| compound | space group | system | functional | remark | result |
|---|---|---|---|---|---|
| palladium silver selenide PdAg$_2$Se | #63 | -0.75% biaxial strain in the (001) plane | r²SCAN | - | d$_{max}$ from Pd to its first coordination shell 2.434 Å; relative change in the (001) interplanar spacing 1.108 % |
| iron germanide Fe$_5$Ge | #164 | -1% biaxial strain in the (11-20) plane | PBEsol | doubtful | total energy per atom referenced to zero strain 2.802 meV atom⁻¹ |
| SrCa$_2$Ga$_4$ intermetallic | #71 | - | PBEsol | - | ΔE$_f$ -0.48 eV atom⁻¹ |
| lanthanum yttrium oxide LaYO$_3$ | #187 | -0.8% biaxial strain in the (0001) plane | HSE06 | - | calculated energy band gap 3.16 eV |